Simulation summary

Ca<sub>2</sub>MoO<sub>4</sub> [Pbca]
functional: r2SCAN+U
volume expansion upon Li insertion: 7.7 %
V<sub>avg</sub> for Li intercalation: 0.64 V
energy of the Li-filled structure relative to competing phases: 143 meV per atom
lithium atoms accommodated per host formula unit: 1
mean lithium binding energy at interstitial sites: 0.64 eV

CsFe(SO<sub>4</sub>)<sub>2</sub> [P-3]
functional: r2SCAN+U
volume expansion upon Li insertion: 5.6 %
V<sub>avg</sub> for Li intercalation: 3.05 V
energy of the Li-filled structure relative to competing phases: 18 meV per atom
mean lithium binding energy at interstitial sites: 3.05 eV

TiV<sub>2</sub>O<sub>4</sub> [Fd-3m]
functional: r2SCAN+U
volume expansion upon Li insertion: 24.2 %
V<sub>avg</sub> for Li intercalation: -0.18 V
energy of the Li-filled structure relative to competing phases: 355 meV per atom
lithium atoms accommodated per host formula unit: 2
mean lithium binding energy at interstitial sites: -0.18 eV

Pb<sub>2</sub>V<sub>3</sub>O<sub>9</sub> [Cc]
functional: r2SCAN+U
volume expansion upon Li insertion: 8.3 %
V<sub>avg</sub> for Li intercalation: 2.16 V
energy of the Li-filled structure relative to competing phases: 44 meV per atom
lithium atoms accommodated per host formula unit: 1
mean lithium binding energy at interstitial sites: 2.16 eV